Simulation summary

We ran hybrid DFT (HSE06) on CsLaSTe in R3m, rhombohedral and found that its cell parameter a is 4.519 Å, its unit-cell parameter c is 25.58 Å, its density ρ is 4.751 g/cc, its average nearest-neighbor distance ⟨d_NN⟩ is 3.195 Å and its shortest interatomic distance d_min is 2.946 Å.
We ran PBEsol+DMFT on V substituting for Ge (6-fold site) in CaGe2O5 in Pbam (1 in 8) and found that its largest long-lived d-shell local moment in the paramagnetic state is 1.002 Bohr magnetons and its largest instantaneous d-shell moment m_inst is 1.547 Bohr magnetons.